Simulation summary

formula & space group & system & method & atomic volume [Å³ per atom] \\
\hline
Ba2HfTiRh2Sb4 & C222 & - & HISS+SOC & 26.4 \\
ZnGa2 & Fm-3m & - & HSE06 & 18.7 \\
ZrRhAl2 & Cmcm & - & r2SCAN & 16.8 \\
Y2NiZnSi2 & Pmm2 & at 2.5 GPa & r2SCAN & 18.5 \\